Relaxed structures from a DFT study of a Ga vacancy near the interface of pseudomorphic Al0.5Ga0.5N on GaN(0001)

They can include metastable forms and reference structures, such as a clean host or a free molecule. Learned potentials proposed many of the starting structures, and made any amorphous part.

A periodic cell (Al40Ga119N160, charge +3), relaxed in r2SCAN:
319
Lattice="12.7344 0 0 0 11.0283 0 0 0 25.6158" pbc="T T T"
N 3.162 1.785 0.667
N 9.527 1.832 0.688
N 12.722 1.824 0.722
N 1.535 4.596 0.664
N 4.755 4.583 0.702
N 7.904 4.583 0.722
N 11.113 4.589 0.731
N 6.335 7.316 0.723
N 12.725 7.341 0.679
N 9.543 7.356 0.728
N 1.596 10.081 0.731
N 4.767 10.093 0.69
N 7.941 10.114 0.74
N 11.131 10.105 0.679
N 6.341 1.872 0.773
Ga 3.144 3.652 0.822
N 3.207 7.31 0.769
Ga 1.562 0.888 1.315
Ga 4.771 0.894 1.311
Ga 11.112 0.907 1.325
Ga 9.511 3.664 1.329
Ga 12.693 3.656 1.314
Ga 1.574 6.435 1.306
Ga 7.959 6.432 1.339
Ga 11.133 6.434 1.335
Ga 3.193 9.165 1.345
Ga 6.357 9.168 1.331
Ga 9.544 9.198 1.342
Ga 12.712 9.18 1.312
Ga 7.943 0.928 1.352
Ga 6.308 3.709 1.393
Ga 4.782 6.365 1.392
N 1.574 0.89 3.283
N 4.773 0.905 3.28
N 11.12 0.93 3.29
N 7.892 0.981 3.314
N 9.483 3.678 3.296
N 12.71 3.651 3.281
N 1.606 6.421 3.275
N 11.154 6.433 3.298
N 8.005 6.456 3.295
N 3.221 9.101 3.312
N 6.365 9.141 3.296
N 9.543 9.223 3.301
N 12.723 9.19 3.28
N 6.151 3.913 3.462
N 4.885 6.131 3.459
Ga 9.525 1.843 3.947
Ga 12.706 1.814 3.948
Ga 11.065 4.601 3.936
Ga 9.574 7.388 3.941
Ga 12.709 7.384 3.941
Ga 1.592 10.021 3.936
Ga 7.944 10.131 3.938
Ga 11.133 10.127 3.94
Ga 3.174 1.483 4.038
Ga 6.301 1.901 3.973
N 4.903 4.665 3.987
Ga 7.948 4.665 3.977
Ga 1.282 4.751 4.033
Ga 3.223 7.245 3.97
Ga 6.437 7.315 3.977
Ga 4.805 10.04 3.95
N 4.878 4.652 5.574
N 0.012 1.839 5.884
N 3.201 1.844 5.87
N 6.373 1.86 5.893
N 9.564 1.851 5.89
N 1.611 4.603 5.867
N 8.008 4.625 5.904
N 11.171 4.601 5.879
N 3.212 7.347 5.89
N 0.029 7.357 5.881
N 6.419 7.38 5.903
N 9.584 7.371 5.888
N 1.615 10.113 5.878
N 4.793 10.121 5.887
N 7.974 10.13 5.884
N 11.162 10.118 5.886
Ga 3.247 3.71 6.409
Ga 7.98 0.931 6.54
Ga 11.145 0.92 6.543
Ga 6.424 3.701 6.485
Ga 9.582 3.681 6.549
Ga 11.163 6.443 6.542
Ga 4.831 6.467 6.485
Ga 0.01 9.2 6.542
Ga 3.205 9.198 6.541
Ga 6.399 9.213 6.55
Ga 9.568 9.206 6.54
Ga 1.576 0.914 6.556
Ga 4.816 0.917 6.561
Ga 12.732 3.658 6.557
Ga 1.615 6.466 6.559
Ga 8.007 6.459 6.561
N 3.229 3.699 8.368
N 6.375 3.697 8.429
N 4.8 6.426 8.428
N 1.611 0.928 8.48
N 4.791 0.927 8.479
N 7.972 0.932 8.48
N 11.159 0.927 8.481
N 0.023 3.681 8.481
N 9.573 3.684 8.484
N 1.611 6.439 8.477
N 7.985 6.447 8.49
N 11.164 6.441 8.482
N 0.019 9.198 8.479
N 3.202 9.194 8.477
N 6.382 9.201 8.484
N 9.566 9.202 8.483
Ga 0.011 1.841 9.139
Ga 9.568 1.846 9.134
Ga 3.205 1.863 9.101
Ga 6.384 1.856 9.119
Ga 1.627 4.597 9.102
Ga 4.796 4.604 9.112
Ga 7.978 4.607 9.12
Ga 11.16 4.606 9.139
Ga 0.017 7.361 9.135
Ga 3.211 7.353 9.118
Ga 6.388 7.359 9.12
Ga 9.573 7.366 9.14
Ga 1.61 10.111 9.136
Ga 4.792 10.114 9.136
Ga 7.974 10.12 9.137
Ga 11.159 10.117 9.133
N 3.198 1.855 11.045
N 1.617 4.596 11.046
N 0.011 1.841 11.078
N 6.376 1.849 11.063
N 9.566 1.844 11.074
N 4.785 4.598 11.054
N 7.971 4.599 11.062
N 11.156 4.599 11.079
N 0.019 7.358 11.073
N 3.2 7.353 11.062
N 6.378 7.357 11.061
N 9.564 7.357 11.082
N 1.605 10.114 11.077
N 4.789 10.119 11.072
N 7.968 10.114 11.08
N 11.159 10.115 11.074
Ga 1.61 0.928 11.71
Ga 4.784 0.929 11.717
Ga 7.97 0.927 11.715
Ga 11.152 0.922 11.731
Ga 0.02 3.683 11.711
Ga 3.197 3.681 11.723
Ga 6.38 3.684 11.712
Ga 9.56 3.68 11.726
Ga 1.608 6.433 11.717
Ga 4.791 6.437 11.712
Ga 7.968 6.437 11.722
Ga 11.158 6.44 11.72
Ga 0.012 9.195 11.73
Ga 3.198 9.193 11.715
Ga 6.377 9.193 11.725
Ga 9.564 9.198 11.72
N 1.635 0.941 13.657
N 4.75 0.906 13.677
N 7.995 0.942 13.66
N 11.12 0.904 13.687
N 0.043 3.698 13.657
N 3.162 3.661 13.679
N 6.404 3.698 13.657
N 9.527 3.662 13.683
N 1.571 6.415 13.677
N 7.934 6.417 13.681
N 4.815 6.451 13.657
N 11.183 6.454 13.664
N 3.223 9.208 13.659
N 6.343 9.174 13.683
N 9.59 9.212 13.664
N 12.713 9.175 13.686
Ga 0.011 1.842 14.284
Al 3.192 1.841 14.272
Ga 6.374 1.842 14.284
Al 9.557 1.841 14.271
Al 1.601 4.597 14.272
Ga 4.784 4.598 14.286
Al 7.966 4.598 14.271
Ga 11.153 4.598 14.283
Al 0.01 7.353 14.271
Ga 3.193 7.353 14.284
Al 6.374 7.354 14.271
Ga 9.559 7.355 14.283
Ga 1.602 10.113 14.283
Al 4.783 10.112 14.268
Ga 7.967 10.113 14.284
Al 11.15 10.112 14.274
N 3.154 1.82 16.168
N 9.52 1.819 16.165
N 0.034 1.855 16.242
N 6.398 1.856 16.242
N 1.564 4.575 16.168
N 4.807 4.611 16.243
N 7.927 4.575 16.165
N 11.176 4.611 16.241
N 6.336 7.332 16.166
N 12.707 7.332 16.166
N 3.217 7.368 16.242
N 9.583 7.369 16.24
N 1.625 10.127 16.241
N 4.746 10.092 16.164
N 7.99 10.126 16.24
N 11.113 10.09 16.168
Al 1.599 0.921 16.807
Ga 4.769 0.914 16.811
Al 7.965 0.921 16.804
Ga 11.136 0.914 16.807
Al 0.007 3.679 16.807
Ga 3.178 3.671 16.813
Al 6.373 3.678 16.807
Ga 9.545 3.671 16.807
Ga 1.587 6.427 16.811
Al 4.783 6.435 16.807
Ga 7.954 6.428 16.808
Al 11.149 6.435 16.803
Al 3.192 9.193 16.803
Ga 6.362 9.186 16.808
Al 9.556 9.192 16.804
Ga 12.729 9.185 16.807
N 1.626 0.936 18.708
N 7.991 0.936 18.702
N 0.033 3.695 18.708
N 6.398 3.694 18.708
N 4.809 6.448 18.708
N 11.174 6.451 18.702
N 3.218 9.207 18.702
N 9.582 9.207 18.703
N 4.74 0.897 18.779
N 11.107 0.898 18.772
N 3.149 3.654 18.784
N 9.515 3.655 18.771
N 1.558 6.41 18.778
N 7.925 6.412 18.771
N 6.333 9.169 18.773
N 12.7 9.169 18.772
Ga 0.002 1.837 19.329
Al 3.178 1.831 19.34
Ga 6.374 1.837 19.33
Al 9.542 1.833 19.334
Al 1.584 4.589 19.339
Ga 4.78 4.596 19.336
Al 7.954 4.592 19.332
Ga 11.143 4.597 19.33
Al 6.364 7.347 19.333
Al 12.725 7.347 19.331
Ga 3.189 7.354 19.329
Ga 9.554 7.354 19.333
Ga 1.597 10.106 19.33
Al 4.77 10.101 19.335
Ga 7.963 10.111 19.334
Al 11.134 10.103 19.331
N 9.504 1.814 21.237
N 7.917 4.573 21.234
N 6.33 7.326 21.235
N 12.691 7.326 21.233
N 4.737 10.079 21.24
N 11.099 10.083 21.233
N 0.021 1.848 21.302
N 3.143 1.811 21.254
N 6.393 1.85 21.304
N 1.55 4.569 21.253
N 4.797 4.606 21.324
N 11.16 4.608 21.303
N 3.21 7.366 21.303
N 9.572 7.365 21.308
N 1.618 10.116 21.304
N 7.982 10.124 21.308
Al 1.578 0.906 21.85
Al 12.716 3.668 21.849
Ga 1.577 6.436 21.848
Ga 4.774 0.901 21.852
Al 7.955 0.915 21.866
Ga 11.12 0.907 21.853
Ga 3.166 3.663 21.854
Al 6.374 3.668 21.852
Ga 9.53 3.667 21.86
Al 4.776 6.44 21.851
Ga 7.944 6.422 21.865
Al 11.136 6.43 21.858
Al 3.182 9.185 21.863
Ga 6.358 9.176 21.864
Al 9.546 9.188 21.861
Ga 12.715 9.181 21.852
N 1.604 0.915 23.759
N 4.747 0.881 23.835
N 7.975 0.937 23.778
N 11.09 0.894 23.827
N 0.004 3.684 23.758
N 6.402 3.686 23.762
N 9.494 3.652 23.839
N 1.551 6.421 23.83
N 7.912 6.403 23.847
N 11.166 6.447 23.766
N 4.807 6.457 23.762
N 3.215 9.193 23.777
N 6.329 9.154 23.843
N 9.573 9.208 23.767
N 12.686 9.165 23.827
N 3.132 3.644 23.896
Al 3.168 1.772 24.334
Al 1.528 4.609 24.331
Ga 4.811 4.613 24.312
Ga 6.365 1.842 24.396
Al 9.532 1.831 24.393
Ga 12.716 1.825 24.366
Al 7.942 4.587 24.409
Ga 11.117 4.595 24.375
Ga 3.19 7.342 24.391
Al 6.358 7.342 24.41
Ga 9.545 7.354 24.379
Al 12.713 7.35 24.382
Ga 1.584 10.085 24.375
Al 4.772 10.087 24.393
Ga 7.954 10.108 24.387
Al 11.125 10.104 24.386

A periodic cell (Al40Ga119N160, charge +1, net moment 2 μB), relaxed in r2SCAN:
319
Lattice="12.7344 0 0 0 11.0283 0 0 0 25.6158" pbc="T T T"
N 3.153 1.821 0.683
N 9.531 1.838 0.683
N 12.72 1.823 0.721
N 6.347 1.872 0.75
N 1.564 4.574 0.682
N 4.698 4.555 0.721
N 7.936 4.607 0.681
N 11.123 4.593 0.725
N 0.01 7.335 0.685
N 3.208 7.327 0.748
N 6.365 7.345 0.684
N 9.559 7.362 0.726
N 1.598 10.083 0.731
N 4.768 10.114 0.69
N 7.949 10.123 0.737
N 11.142 10.101 0.682
Ga 1.569 0.892 1.343
Ga 4.751 0.925 1.331
Ga 11.119 0.908 1.331
Ga 6.326 3.728 1.297
Ga 9.525 3.674 1.329
Ga 12.706 3.66 1.34
Ga 1.594 6.408 1.33
Ga 4.802 6.381 1.296
Ga 7.969 6.445 1.331
Ga 11.151 6.433 1.344
Ga 6.354 9.19 1.331
Ga 9.552 9.203 1.347
Ga 12.727 9.171 1.336
Ga 7.942 0.941 1.351
Ga 3.11 3.632 1.372
Ga 3.196 9.172 1.351
N 1.573 0.88 3.294
N 11.109 0.912 3.291
N 4.72 0.991 3.293
N 7.885 1.003 3.31
N 12.716 3.65 3.292
N 9.515 3.688 3.292
N 6.209 3.992 3.295
N 4.973 6.157 3.292
N 1.657 6.342 3.29
N 11.169 6.433 3.3
N 8.01 6.476 3.292
N 3.23 9.106 3.309
N 0.013 9.155 3.296
N 6.347 9.197 3.295
N 9.542 9.226 3.303
N 5.206 4.855 3.825
Ga 12.71 1.809 3.925
Ga 3.102 1.941 3.883
Ga 9.529 1.85 3.941
Ga 1.656 4.466 3.881
Ga 11.143 4.595 3.932
Ga 0.045 7.312 3.936
Ga 9.596 7.389 3.939
Ga 1.613 10.065 3.931
Ga 4.762 10.136 3.941
Ga 11.155 10.105 3.936
Ga 7.942 10.153 3.932
Ga 6.279 1.93 3.955
Ga 7.997 4.676 3.965
Ga 3.235 7.242 3.952
Ga 6.451 7.377 3.963
N 3.173 1.859 5.848
N 1.61 4.574 5.846
N 9.551 1.846 5.89
N 12.731 1.83 5.877
N 6.361 1.874 5.883
N 7.971 4.612 5.896
N 11.15 4.597 5.883
N 0.028 7.34 5.884
N 3.217 7.337 5.881
N 6.386 7.369 5.895
N 9.569 7.363 5.891
N 1.606 10.1 5.88
N 4.781 10.13 5.886
N 7.962 10.128 5.882
N 11.155 10.107 5.887
N 4.783 4.603 6.136
Ga 1.592 0.916 6.509
Ga 4.763 0.944 6.515
Ga 7.956 0.936 6.525
Ga 11.143 0.917 6.528
Ga 0.008 3.669 6.511
Ga 3.175 3.669 6.541
Ga 9.564 3.681 6.535
Ga 1.615 6.41 6.513
Ga 11.16 6.435 6.528
Ga 7.98 6.45 6.548
Ga 0.012 9.183 6.523
Ga 3.195 9.188 6.521
Ga 6.374 9.213 6.533
Ga 9.558 9.203 6.529
Ga 6.394 3.691 6.562
Ga 4.803 6.454 6.562
N 1.597 0.919 8.466
N 4.776 0.929 8.468
N 7.959 0.926 8.477
N 11.145 0.922 8.477
N 0.008 3.679 8.468
N 3.18 3.672 8.497
N 6.389 3.678 8.513
N 9.559 3.682 8.482
N 1.605 6.428 8.466
N 7.969 6.441 8.491
N 11.152 6.436 8.48
N 4.789 6.453 8.512
N 0.007 9.189 8.474
N 3.19 9.19 8.473
N 6.374 9.2 8.48
N 9.555 9.197 8.481
Ga 0.005 1.84 9.113
Ga 3.184 1.837 9.125
Ga 6.368 1.838 9.131
Ga 9.555 1.843 9.119
Ga 1.595 4.596 9.125
Ga 4.78 4.599 9.119
Ga 7.975 4.603 9.137
Ga 11.152 4.596 9.12
Ga 0.014 7.352 9.113
Ga 3.187 7.356 9.129
Ga 6.381 7.366 9.137
Ga 9.563 7.359 9.126
Ga 1.596 10.11 9.114
Ga 4.779 10.117 9.115
Ga 7.965 10.117 9.123
Ga 11.151 10.112 9.117
N 0.001 1.839 11.07
N 3.188 1.838 11.074
N 6.366 1.836 11.083
N 9.555 1.842 11.071
N 1.595 4.599 11.075
N 4.776 4.596 11.079
N 7.968 4.601 11.084
N 11.146 4.595 11.075
N 0.009 7.354 11.066
N 3.182 7.354 11.081
N 6.377 7.359 11.083
N 9.555 7.354 11.079
N 1.593 10.11 11.07
N 4.78 10.114 11.067
N 7.961 10.112 11.077
N 11.149 10.112 11.069
Ga 1.594 0.92 11.708
Ga 4.774 0.918 11.723
Ga 7.964 0.923 11.712
Ga 11.144 0.92 11.716
Ga 0.004 3.677 11.709
Ga 3.185 3.676 11.719
Ga 6.371 3.68 11.71
Ga 9.555 3.676 11.723
Ga 1.592 6.434 11.723
Ga 4.78 6.436 11.71
Ga 7.964 6.437 11.727
Ga 11.15 6.435 11.707
Ga 0.002 9.19 11.716
Ga 3.187 9.194 11.708
Ga 6.368 9.196 11.723
Ga 9.556 9.195 11.709
N 1.623 0.937 13.659
N 4.744 0.901 13.686
N 7.992 0.939 13.662
N 11.112 0.902 13.681
N 0.032 3.694 13.66
N 3.153 3.658 13.684
N 6.4 3.695 13.662
N 9.522 3.659 13.686
N 1.562 6.416 13.686
N 7.93 6.417 13.689
N 4.808 6.453 13.662
N 11.176 6.452 13.659
N 3.216 9.21 13.66
N 6.337 9.175 13.686
N 9.583 9.21 13.66
N 12.705 9.172 13.681
Ga 0.001 1.839 14.279
Al 3.183 1.838 14.268
Ga 6.369 1.84 14.281
Al 9.552 1.838 14.268
Al 1.593 4.595 14.268
Ga 4.777 4.597 14.28
Al 7.96 4.596 14.269
Ga 11.145 4.597 14.28
Al 0.001 7.353 14.268
Ga 3.186 7.354 14.28
Al 6.368 7.354 14.269
Ga 9.555 7.354 14.281
Ga 1.593 10.11 14.279
Al 4.776 10.11 14.27
Ga 7.961 10.111 14.281
Al 11.144 10.11 14.266
N 3.148 1.818 16.164
N 9.516 1.818 16.164
N 0.028 1.854 16.238
N 6.395 1.855 16.239
N 1.557 4.575 16.163
N 4.803 4.612 16.239
N 7.924 4.575 16.165
N 11.171 4.612 16.239
N 6.333 7.333 16.165
N 12.7 7.333 16.163
N 3.212 7.369 16.239
N 9.58 7.369 16.24
N 1.62 10.125 16.238
N 4.741 10.089 16.165
N 7.987 10.126 16.24
N 11.108 10.089 16.162
Al 1.594 0.92 16.802
Ga 4.766 0.913 16.807
Al 7.961 0.921 16.803
Ga 11.133 0.913 16.807
Al 0.002 3.677 16.802
Ga 3.174 3.67 16.807
Al 6.369 3.678 16.803
Ga 9.541 3.671 16.807
Ga 1.582 6.428 16.806
Al 4.778 6.435 16.803
Ga 7.95 6.428 16.807
Al 11.146 6.435 16.803
Al 3.186 9.192 16.804
Ga 6.357 9.185 16.809
Al 9.554 9.193 16.803
Ga 12.725 9.185 16.807
N 1.622 0.936 18.698
N 7.989 0.938 18.7
N 0.03 3.694 18.698
N 6.397 3.695 18.7
N 4.807 6.452 18.7
N 11.174 6.452 18.699
N 3.215 9.208 18.7
N 9.582 9.21 18.699
N 4.739 0.898 18.77
N 11.106 0.898 18.769
N 3.147 3.655 18.77
N 9.514 3.656 18.769
N 1.556 6.413 18.768
N 7.923 6.413 18.77
N 6.331 9.17 18.771
N 12.698 9.169 18.769
Ga 0.002 1.84 19.334
Al 3.174 1.831 19.333
Ga 6.37 1.841 19.335
Al 9.541 1.833 19.335
Al 1.581 4.591 19.332
Ga 4.778 4.597 19.334
Al 7.95 4.591 19.335
Ga 11.145 4.598 19.334
Al 6.359 7.348 19.336
Al 12.727 7.347 19.334
Ga 3.187 7.354 19.335
Ga 9.555 7.356 19.334
Ga 1.595 10.11 19.335
Al 4.767 10.105 19.337
Ga 7.962 10.112 19.336
Al 11.134 10.104 19.335
N 3.14 1.81 21.229
N 9.507 1.814 21.231
N 1.546 4.572 21.228
N 7.915 4.572 21.232
N 6.325 7.33 21.233
N 12.695 7.327 21.231
N 4.734 10.086 21.234
N 11.102 10.085 21.23
N 0.024 1.851 21.3
N 6.39 1.855 21.303
N 4.797 4.609 21.302
N 11.165 4.61 21.299
N 3.21 7.366 21.303
N 9.578 7.369 21.3
N 1.618 10.121 21.302
N 7.984 10.126 21.303
Ga 3.161 3.663 21.85
Al 1.587 0.914 21.863
Ga 4.76 0.912 21.865
Al 7.954 0.92 21.867
Ga 11.125 0.91 21.861
Al 6.363 3.677 21.864
Ga 9.534 3.668 21.861
Al 12.728 3.674 21.862
Ga 1.578 6.424 21.863
Al 4.774 6.431 21.865
Ga 7.947 6.428 21.86
Al 11.142 6.433 21.864
Al 3.183 9.187 21.867
Ga 6.353 9.184 21.865
Al 9.549 9.192 21.865
Ga 12.72 9.18 21.863
N 1.615 0.928 23.763
N 4.731 0.899 23.835
N 7.979 0.942 23.77
N 11.094 0.894 23.825
N 3.126 3.642 23.813
N 0.022 3.69 23.762
N 6.386 3.699 23.77
N 9.503 3.654 23.826
N 1.557 6.405 23.833
N 4.808 6.442 23.77
N 7.923 6.415 23.825
N 11.175 6.451 23.763
N 3.217 9.201 23.77
N 6.326 9.169 23.832
N 9.578 9.213 23.765
N 12.694 9.162 23.828
Al 3.162 1.829 24.39
Ga 6.36 1.845 24.391
Al 9.537 1.835 24.396
Ga 12.725 1.831 24.382
Al 1.575 4.581 24.389
Ga 4.743 4.579 24.364
Al 7.947 4.598 24.388
Ga 11.135 4.595 24.384
Ga 3.188 7.346 24.39
Al 6.364 7.348 24.39
Al 12.73 7.343 24.397
Ga 9.555 7.357 24.384
Ga 1.59 10.1 24.388
Al 4.766 10.106 24.4
Ga 7.957 10.114 24.391
Al 11.135 10.103 24.396

A periodic cell (Al40Ga119N160, charge -3), relaxed in r2SCAN:
319
Lattice="12.7344 0 0 0 11.0283 0 0 0 25.6158" pbc="T T T"
N 0.004 1.843 0.736
N 3.186 1.824 0.666
N 6.362 1.829 0.713
N 9.545 1.841 0.689
N 1.583 4.603 0.665
N 4.775 4.595 0.715
N 7.96 4.602 0.668
N 11.143 4.595 0.733
N 6.375 7.349 0.667
N 3.175 7.35 0.712
N 9.554 7.356 0.732
N 12.728 7.354 0.684
N 1.593 10.111 0.733
N 4.773 10.096 0.686
N 7.959 10.111 0.733
N 11.14 10.113 0.689
Ga 1.613 0.931 1.382
Ga 4.768 0.915 1.357
Ga 7.948 0.931 1.382
Ga 11.136 0.926 1.36
Ga 0.021 3.691 1.382
Ga 3.191 3.677 1.409
Ga 6.354 3.686 1.426
Ga 9.527 3.684 1.37
Ga 1.594 6.423 1.355
Ga 4.78 6.416 1.425
Ga 7.942 6.424 1.356
Ga 11.147 6.435 1.367
Ga 3.191 9.175 1.381
Ga 6.357 9.168 1.369
Ga 9.551 9.195 1.368
Ga 12.732 9.188 1.356
N 3.034 3.585 3.248
N 1.573 0.893 3.322
N 4.773 0.902 3.304
N 7.979 0.894 3.321
N 11.14 0.922 3.312
N 6.508 3.591 3.263
N 9.572 3.69 3.314
N 12.71 3.692 3.322
N 1.58 6.437 3.303
N 7.966 6.438 3.304
N 11.143 6.44 3.317
N 4.777 6.598 3.263
N 3.159 9.21 3.322
N 6.391 9.209 3.315
N 9.562 9.184 3.317
N 12.72 9.182 3.309
Ga 0.012 1.855 3.928
Ga 3.196 1.879 3.926
Ga 6.353 1.879 3.924
Ga 9.538 1.856 3.932
Ga 1.644 4.582 3.928
Ga 7.907 4.582 3.93
Ga 11.14 4.597 3.943
Ga 0.008 7.344 3.941
Ga 3.218 7.32 3.926
Ga 6.333 7.322 3.93
Ga 9.541 7.343 3.938
Ga 1.583 10.108 3.941
Ga 4.776 10.1 3.93
Ga 7.964 10.109 3.941
Ga 11.143 10.114 3.94
N 3.178 1.826 5.904
N 6.371 1.825 5.903
N 9.552 1.841 5.904
N 12.731 1.841 5.902
N 1.582 4.598 5.905
N 7.969 4.598 5.906
N 11.141 4.598 5.912
N 3.174 7.361 5.904
N 6.375 7.361 5.906
N 9.552 7.352 5.907
N 12.732 7.352 5.908
N 1.582 10.108 5.911
N 4.775 10.107 5.904
N 7.966 10.108 5.911
N 11.142 10.11 5.906
N 4.775 4.595 6.161
Ga 1.596 0.923 6.516
Ga 4.774 0.927 6.512
Ga 7.952 0.923 6.517
Ga 11.142 0.925 6.518
Ga 0.007 3.683 6.518
Ga 3.208 3.688 6.482
Ga 6.341 3.688 6.48
Ga 9.543 3.683 6.519
Ga 1.604 6.426 6.517
Ga 4.774 6.406 6.481
Ga 7.946 6.427 6.517
Ga 11.141 6.432 6.525
Ga 0 9.187 6.525
Ga 3.183 9.184 6.515
Ga 6.365 9.185 6.516
Ga 9.548 9.187 6.524
N 1.583 0.914 8.495
N 4.774 0.918 8.493
N 7.965 0.914 8.495
N 11.141 0.918 8.491
N 3.148 3.656 8.512
N 6.4 3.655 8.515
N 9.556 3.676 8.494
N 12.726 3.676 8.496
N 1.589 6.434 8.496
N 7.96 6.434 8.496
N 11.141 6.433 8.498
N 4.774 6.473 8.515
N 3.177 9.197 8.495
N 6.371 9.198 8.493
N 9.552 9.188 8.497
N 12.73 9.188 8.495
Ga 4.773 4.594 9.002
Ga 3.18 1.839 9.106
Ga 6.368 1.838 9.109
Ga 9.549 1.84 9.105
Ga 12.733 1.839 9.107
Ga 1.593 4.591 9.109
Ga 7.957 4.591 9.109
Ga 11.14 4.593 9.11
Ga 0.003 7.349 9.109
Ga 9.545 7.348 9.111
Ga 3.185 7.355 9.11
Ga 6.363 7.356 9.108
Ga 1.588 10.109 9.109
Ga 4.775 10.112 9.102
Ga 7.957 10.109 9.109
Ga 11.142 10.11 9.109
N 4.771 4.593 11.047
N 3.183 1.831 11.083
N 6.364 1.828 11.089
N 9.552 1.839 11.078
N 12.729 1.837 11.083
N 1.586 4.599 11.085
N 7.966 4.599 11.085
N 11.139 4.594 11.085
N 3.173 7.354 11.09
N 6.374 7.357 11.084
N 9.549 7.352 11.085
N 12.732 7.354 11.08
N 1.585 10.107 11.084
N 4.776 10.107 11.077
N 7.957 10.107 11.084
N 11.143 10.111 11.078
Ga 1.592 0.92 11.696
Ga 4.772 0.915 11.705
Ga 7.958 0.92 11.696
Ga 11.139 0.919 11.706
Ga 0.001 3.677 11.697
Ga 3.189 3.679 11.682
Ga 6.357 3.681 11.672
Ga 9.546 3.675 11.707
Ga 1.588 6.432 11.707
Ga 4.775 6.423 11.672
Ga 7.956 6.432 11.707
Ga 11.142 6.433 11.697
Ga 3.183 9.19 11.695
Ga 6.364 9.188 11.706
Ga 9.55 9.191 11.697
Ga 12.731 9.189 11.707
N 6.397 3.695 13.648
N 4.806 6.45 13.648
N 1.62 0.936 13.66
N 4.742 0.899 13.685
N 7.991 0.937 13.66
N 11.11 0.9 13.684
N 0.029 3.693 13.661
N 3.151 3.658 13.674
N 9.519 3.656 13.685
N 1.557 6.416 13.686
N 7.928 6.416 13.685
N 11.173 6.451 13.66
N 3.213 9.21 13.66
N 6.335 9.174 13.684
N 9.582 9.208 13.66
N 12.701 9.172 13.684
Al 3.183 1.84 14.249
Al 7.955 4.594 14.25
Al 6.364 7.351 14.249
Ga -0.001 1.838 14.268
Ga 6.366 1.841 14.26
Al 9.55 1.837 14.257
Al 1.593 4.594 14.25
Ga 4.775 4.595 14.256
Ga 11.142 4.595 14.268
Al -0.001 7.352 14.257
Ga 3.186 7.351 14.26
Ga 9.55 7.352 14.268
Ga 1.591 10.11 14.267
Al 4.774 10.11 14.256
Ga 7.958 10.11 14.267
Al 11.141 10.109 14.257
N 3.148 1.819 16.15
N 9.517 1.818 16.155
N 0.028 1.855 16.23
N 6.396 1.855 16.226
N 1.557 4.575 16.151
N 4.804 4.612 16.223
N 7.924 4.575 16.151
N 11.171 4.612 16.23
N 6.332 7.332 16.15
N 12.699 7.333 16.155
N 3.212 7.369 16.226
N 9.579 7.37 16.231
N 1.619 10.126 16.23
N 4.741 10.089 16.154
N 7.988 10.126 16.23
N 11.108 10.09 16.155
Al 1.595 0.922 16.792
Ga 4.766 0.915 16.794
Al 7.961 0.921 16.792
Ga 11.133 0.914 16.8
Al 0.003 3.678 16.792
Ga 3.175 3.671 16.794
Al 6.369 3.678 16.789
Ga 9.541 3.671 16.797
Ga 1.583 6.428 16.795
Al 4.778 6.434 16.788
Ga 7.949 6.428 16.795
Al 11.145 6.436 16.794
Al 3.186 9.191 16.791
Ga 6.358 9.184 16.796
Al 9.553 9.193 16.795
Ga 12.725 9.186 16.8
N 1.625 0.939 18.684
N 7.993 0.939 18.684
N 0.033 3.696 18.684
N 6.401 3.696 18.68
N 4.809 6.453 18.68
N 11.176 6.453 18.685
N 3.216 9.21 18.682
N 9.585 9.211 18.686
N 4.742 0.9 18.751
N 11.109 0.899 18.757
N 3.149 3.657 18.751
N 9.517 3.656 18.754
N 1.557 6.414 18.753
N 7.926 6.414 18.752
N 6.334 9.171 18.753
N 12.7 9.172 18.756
Ga 0.006 1.842 19.335
Al 3.177 1.835 19.329
Ga 6.373 1.842 19.332
Al 9.544 1.835 19.332
Al 1.586 4.592 19.329
Ga 4.782 4.599 19.33
Al 7.952 4.591 19.329
Ga 11.149 4.599 19.334
Al 6.361 7.349 19.328
Al 12.728 7.349 19.332
Ga 3.19 7.356 19.331
Ga 9.557 7.357 19.334
Ga 1.599 10.113 19.334
Al 4.769 10.106 19.328
Ga 7.965 10.114 19.334
Al 11.136 10.106 19.335
N 3.146 1.816 21.212
N 9.514 1.817 21.217
N 1.553 4.573 21.212
N 7.922 4.573 21.212
N 6.33 7.331 21.211
N 12.695 7.332 21.216
N 4.738 10.086 21.211
N 11.105 10.089 21.22
N 0.029 1.856 21.287
N 6.398 1.855 21.282
N 4.806 4.613 21.279
N 11.172 4.614 21.286
N 3.213 7.37 21.282
N 9.582 7.371 21.286
N 1.621 10.127 21.286
N 7.99 10.127 21.286
Al 1.596 0.922 21.872
Ga 4.764 0.911 21.871
Al 7.962 0.922 21.873
Ga 11.131 0.915 21.878
Al 0.004 3.679 21.872
Ga 3.174 3.67 21.871
Al 6.37 3.679 21.869
Ga 9.539 3.67 21.874
Ga 1.581 6.427 21.87
Al 4.779 6.435 21.869
Ga 7.947 6.427 21.87
Al 11.146 6.436 21.874
Al 3.188 9.193 21.871
Ga 6.355 9.184 21.873
Al 9.554 9.193 21.875
Ga 12.724 9.184 21.876
N 6.403 3.696 23.746
N 4.811 6.454 23.745
N 1.624 0.939 23.753
N 4.739 0.894 23.809
N 7.996 0.939 23.754
N 11.107 0.9 23.825
N 0.033 3.696 23.753
N 3.147 3.654 23.808
N 9.516 3.655 23.817
N 1.553 6.414 23.808
N 7.924 6.413 23.809
N 11.177 6.454 23.757
N 3.219 9.212 23.752
N 6.331 9.171 23.815
N 9.586 9.212 23.759
N 12.698 9.171 23.822
Ga 0.009 1.844 24.416
Al 3.182 1.836 24.413
Ga 6.368 1.843 24.41
Al 9.542 1.838 24.42
Al 1.59 4.593 24.412
Ga 4.78 4.598 24.421
Al 7.95 4.593 24.414
Ga 11.147 4.596 24.415
Al 6.36 7.347 24.414
Al 12.732 7.348 24.415
Ga 3.19 7.352 24.41
Ga 9.552 7.353 24.411
Ga 1.601 10.113 24.415
Al 4.77 10.105 24.419
Ga 7.959 10.114 24.415
Al 11.137 10.108 24.417
